Simulation summary

| Formula | Symmetry | Case | Theory | Pair interaction energy (negative = attractive) [eV] |
|---|---|---|---|---|
| monoclinic AlAs9In8 | Cm | dopants on nearby sites | PET-OMAD-S (machine-learned potential) | -0.002 |